DFT-HSE06 gives Br on O's site in monoclinic HfO2 (space group P21/c) (on the O site with 3 Hf neighbours at a mean 2.08 Å, net spin 0 μB at charge +3 and 1 μB at charge +2) (remark: it has rearranged away from the named sites; a lower electronic state was found; one charge is never the lowest (negative U); such energies were too low in their lab check) a vertical luminescence energy for conduction-band electron capture, initial defect charge +3 of 1.59 eV.